Simulation summary

compound & symmetry & case & theory & remark & result \\
\hline
CaMg2AsP & Cmmm & - & MACE-MPA-0 (machine-learned potential) & - & heat of formation -0.73 eV/atom \\
FeCoPd2Mn2Ni2 & P2/m & - & DFT (PBEsol) & doubtful & average DOS within approximately ±0.4 eV of the Fermi level 1.139 states/eV per atom; spin polarisation of the electronic states near the Fermi level -27.85 %; maximum zone-centre phonon frequency ω_max of the modelled cell 312.6 cm⁻¹; highest spin magnetic moment among all atomic sites 2.775 μB \\
Pt2PdIn4 & R-3m & (10-11) surface plane, 7.2 Å thick film & DFT-LDA & - & workfunction 4.36 eV \\
ordered CdS0.8Se0.2 & I-4 & neutral Cd vacancy (V_Cd) (next to 4 S), 30-atom host supercell & r2SCAN meta-GGA & doubtful: the moment doesn't fit the electron count, so bands are partly filled on this k-mesh & total spin moment per cell 1.777 μB; highest spin magnetic moment among all atomic sites 0.209 μB \\
Cr3Si-type Nb3Pt & - & Y on the Pt site (Y_Pt), 1-in-8 replacement & HSE06 hybrid DFT & - & substitution energy E_sub 4.15 eV \\
V2NAs & P6_3/mmc & (11-20) surface plane, 6.1 Å thick film & r2SCAN meta-GGA & - & surface energy γ 1.60 J m-2 \\
Cu2In2Sb & C2/m & (100) surface plane, 4.3 Å thick film & optB86b-vdW & doubtful: it includes the strain energy of another functional's geometry & surface energy γ 0.68 J m-2 \\
Cu2Al5 & - & (101) film, about 8 Å thick & HSE06 hybrid DFT & - & workfunction 4.05 eV \\
Fe2Se3 & R-3c & - & DFT (PBEsol) & - & volume per atom 15.6 Å^3/atom \\
Pd3S & Cmcm & Mo on the Pd site (Mo_Pd) (10-fold site), 1-in-24 replacement & DFT (PBEsol) & - & substitution energy E_sub 0.49 eV \\
SrCaMgAsSb & Cmc2_1 & (110) surface plane, 8.7 Å thick film & revTPSS & - & E_vac − E_CBM 2.12 eV \\
clinopyroxene CaZnGe2O6 & C2/c & (001) surface, 7.9 Å film & r2SCAN meta-GGA & - & surface energy γ 0.91 J m-2 \\